Crystal	Space group	System	Theory	Result
orthorhombic Mg2(SeO3)F2	Pnma, #62	nitrogen at the oxygen position (NO), site 4c at 0.16 0.25 0.1	r2SCAN with HSE06 band edges	no-phonon line energy for electron trapping by the defect in charge state 0 3.81 eV; Franck–Condon relaxation energy on electron trapping by the 0 charge state 1.00 eV; avg. phonon energy (e⁻ capture at q = 0) 68 meV; S (Huang–Rhys, lower bound) for e⁻ capture at q = 0 14.6; classical barrier height Eb for radiationless electron capture at defect charge 0 1.98 eV; Eem (radiative e⁻ capture, initial charge 0) 2.81 eV
hexagonal GaN	-	silicon–cadmium complex (SiGa–CdGa)	r2SCAN	(+/0) donor level above the valence band -0.12 eV